First-principles data

## acac* + NH$_3$* → Hacac* + NH$_2$* on Ir(100), Hacac: acetylacetone (enol), acac: acetylacetonate
rev-vdW-DF2 results
N–H distance in the transition state, breaking bond: 2.36 Å
O–H distance in the transition state, forming bond: 0.99 Å
absolute value of the transition-state imaginary frequency, frozen slab: 239 1/cm
net QTAIM charge on the adsorbate in the transition state: -0.66 e
ZPVE correction to the forward barrier height: -0.05 eV

## the reaction NH* + O* → OH* + N* on Al/Cu-terminated η2-CuAl(001) (axes b < c < a)
rev-vdW-DF2 results
N–H distance in the transition state, breaking bond: 1.34 Å
H–O distance in the transition state, forming bond: 1.18 Å
absolute value of the transition-state imaginary frequency, frozen slab: 1047 1/cm
net QTAIM charge on the adsorbate in the transition state: -2.73 e
ZPVE correction to the forward barrier height: -0.10 eV

## the reaction TaCp2(NH)* → TaCp2N* + H* on N-terminated ε-TaN(10-11)
rev-vdW-DF2 results
N–H distance in the transition state, breaking bond: 1.40 Å
absolute value of the transition-state imaginary frequency, frozen slab: 1436 1/cm
net QTAIM charge on the adsorbate in the transition state: -1.06 e
ZPVE correction to the forward barrier height: -0.17 eV